Computed values

transition-state theory on r2SCAN+rVV10 with PBEsol's prefactor gives a single Mo adatom on Cu(100) with Cr in a quarter of its top layer (remark: not checked against measurements; functionals disagree on its spin; the added element's arrangement is assumed) an adatom hop rate per path along the second-easiest diffusion direction at 25 °C of 35 s⁻¹, an adatom hop rate per path along the second-easiest diffusion direction at 100 °C of 6200 s⁻¹, an adatom hop rate per path along the second-easiest diffusion direction at 250 °C of 2.3e+06 s⁻¹ and an adatom hop rate per path along the second-easiest diffusion direction at 400 °C of 6.1e+07 s⁻¹.